| compound | space group | system | theory | remark | surface energy [J/m^2] |
|---|---|---|---|---|---|
| Co2Rh | Pnma | (101) surface | r²SCAN | - | 2.3 |
| MgY2S4 | I-4m2 | (001) facet | r2SCAN+rVV10 | - | 0.7 |
| Pd2Se | Pnma | (301) facet | r²SCAN | - | 0.6 |
| Mn2SiO5 | I41/a | (001) surface, another cut | r²SCAN | may be polar | 2.6 |
| Fe8MoTi3 | R3m | (10-17) facet | r²SCAN | - | 2.6 |
| Ti2CrN4 | Fd-3m | (310) facet | r²SCAN | - | 1.2 |
| ScTi3Co3Pd9 | P-3m1 | (10-11) surface | r²SCAN | - | 1.9 |
| In3Rh4Ni9 | P-43m | (221) facet | r²SCAN | - | 1.8 |